Calculations on trigonal Hf-Ni-Cu-In compound Hf2Ni3CuIn2 (space group P3m1) with DFT (r2SCAN) yield a ħω_p (intraband, unscreened) of 3.71 eV, a minimum unscreened ħω_p over polarizations of 2.36 eV, an energy of the lowest-lying plasmon of 13.69 eV, a solar energy absorption of an opaque layer of 49 %, a T_vis of a 10 nm film of 27 % and a width of the energy range where the principal components of Re ε differ in sign of 0.00 eV.
Calculations on orthorhombic ruthenium aluminum silicide (Ru6AlSi5) (space group Immm) with DFT (r2SCAN) yield a ħω_p (intraband, unscreened) of 5.98 eV, a minimum unscreened ħω_p over polarizations of 5.91 eV, an energy of the lowest-lying plasmon of 23.94 eV, a solar energy absorption of an opaque layer of 49 %, a T_vis of a 10 nm film of 37 % and a width of the energy range where the principal components of Re ε differ in sign of 0.00 eV.
With DFT (r2SCAN), we obtain for orthorhombic scandium platinum gallium germanide (ScPtGaGe) (space group Cmc2_1) a ħω_p (intraband, unscreened) of 3.79 eV, a minimum unscreened ħω_p over polarizations of 3.52 eV, an energy of the lowest-lying plasmon of 16.13 eV, a solar energy absorption of an opaque layer of 45 %, a T_vis of a 10 nm film of 22 % and a width of the energy range where the principal components of Re ε differ in sign of 0.00 eV.
Calculations on Fe2CoAl (space group Pmmm) with DFT (r2SCAN) yield a ħω_p (intraband, unscreened) of 5.34 eV, a minimum unscreened ħω_p over polarizations of 5.23 eV, an energy of the lowest-lying plasmon of 17.30 eV, a −ε1/ε2 at 633 nm of 0.18, a solar energy absorption of an opaque layer of 40 % and a T_vis of a 10 nm film of 27 %.